Task: estimate the r²SCAN result for CdZn4Se4Te [R3m, No. 160].
Answer: formation energy -0.73 eV atom⁻¹

Task: estimate the PBEsol+SOC result for Co3Ni [Pm-3m, No. 221].
Answer: near-Fermi-level density of states (DOS, window half-width ≈ 0.4 eV) 1.105 states/eV per atom, maximum local spin moment 1.660 μ_B and maximum absolute m_orb over all atomic sites 0.075 μ_B

Task: estimate the r²SCAN result for CsKAgSb [P21/m, No. 11].
Answer: V/N 38.0 Å³/atom

Q: What does HSE give for CsLiH4N2 [Pm, No. 6]?
A: The calculated energy gap is 3.67 eV.

Task: estimate the GGA-PBEsol result for LaFe2SbAs [Cmcm].
Answer: crystal density 7.961 g/cc, average nearest-neighbor distance ⟨d_NN⟩ 2.556 Å, cell parameter a 6.012 Å, b 10.63 Å, c 5.839 Å and mean Fe-site bond distance (CN = 8) 2.673 Å

Q: What does r2SCANh give for ordered Mg0.75Zn0.25O [P-6m2, No. 187] (under uniaxial strain of +3% in the [11-20] direction, other dimensions fixed)?
A: The calculated energy gap is 3.73 eV.

Q: What does PET-OMat-S (machine-learned potential) give for NaCaLuH6 [P-6, No. 174] (at 2.5 GPa)?
A: The V/N is 10.4 Å³/atom.

Q: What does r²SCAN give for iridarsenite (IrAs2) (remark: without LO-TO splitting)?
A: The maximum zone-center phonon frequency (no LO-TO splitting) is 319 cm-1.

Q: What does SOGGA give for Li3Tl [Fm-3m] (at 1.5 GPa) (remark: without LO-TO splitting)?
A: The maximum zone-center phonon frequency (no LO-TO splitting) is 376 cm-1.

Task: estimate the HSE result for TaTiW [Imma, No. 74].
Answer: calculated energy gap 0.00 eV

Task: estimate the GGA-PBEsol result for Mg5OTe4 [I-4m2].
Answer: G_VRH 15.17 GPa, Hill-averaged Young's modulus 40.98 GPa, elastic constant C11 72.36 GPa, elastic constant C12 32.89 GPa and elastic constant C13 32.71 GPa

Q: What does rVV10 give for As4O2S2TeSe [Cm, No. 8]?
A: The V/N is 21.9 Å³/atom.

Task: estimate the r²SCAN result for Lu2SnSe [R-3m].
Answer: Debye temperature from elastic constants 226.1 K

Task: estimate the GGA-PBEsol result for Zr3VN2 [Amm2, No. 38].
Answer: formation energy -1.23 eV atom⁻¹

Task: estimate the r²SCAN result for YSc2InN [P4/mmm, No. 123] (+1.5% axial strain in the [110] direction).
Answer: V/N 19.5 Å³/atom

Q: What does DFT-LDA give for HfRuRhGa [F-43m]?
A: The ν_H is 0.301, the longitudinal sound velocity v_l (polycrystalline) is 5.402 km s⁻¹, the transverse elastic wave velocity in the polycrystal is 2.881 km s⁻¹ and the Debye temperature from elastic constants is 392.4 K.